With HSEsol, we obtain for the (11-20) surface of HgZnS2 (space group P3m1) (5.9 Å film) a calculated minimum direct band gap of 2.783 eV.
With LDA, we obtain for Mo substituting for Mn in Mn2Al2PbGe (space group P4mm) (12.5% Mo) an average DOS within approximately ±0.4 eV of the Fermi level of 0.615 states/eV per atom, a spin polarization around the Fermi energy of -28.71 %, a M_tot per cell of 13.95 μB and a largest single-site spin moment (m_max) of 1.992 μB.
Calculations on Ga3Al2As5 (space group Cm) with PBE yield a lattice parameter a of 7.050 Å, a unit-cell parameter b of 4.072 Å and a c of 16.76 Å.
Calculations on a NaBiF4(11-20) slab (space group R-3m) (6.2 Å slab) with PBE yield a calculated band gap of 3.79 eV.
With r²SCAN, we obtain for substitutional Cd on the In site in ScInSi2O7 (space group C2) (1 out of 4) a M_tot per cell of 1 μB and a largest single-site spin moment (m_max) of 0.136 μB.
Calculations on a TiSiO4(010) slab (space group Cmmm) (12.7 Å slab) with PBEsol+U yield an electron affinity (EA) of 6.06 eV.
With SevenNet-l3i5 (machine-learned potential), we obtain for neutral W on the Mo site in WMoSe2Te2 (space group P-6m2) (24-atom cell, chemical potentials of the pure elements) (remark: doubtful: it includes the strain energy of another functional's geometry) a formation enthalpy of 0.61 eV.
With PBEsol, we obtain for a (110) slab of HgSe (around 9 angstroms thick, outermost selenium swapped out for sulfur) an electron affinity (EA) of 4.96 eV.